r²SCAN+rVV10 gives Ge5Se4S (space group R-3m) a total magnetic moment per atom of 0.00 μ_B/atom.
r²SCAN predicts that Mg19P2N10Te (space group P63/mmc) has a total magnetic moment per atom of 0.00 μ_B/atom.
r²SCAN predicts that GeIrO4 (space group P-421m) has a total magnetic moment per atom of 0.00 μ_B/atom.
r²SCAN predicts that calcium magnesium oxide (space group P4/nmm) has a total magnetic moment per atom of 0.00 μ_B/atom.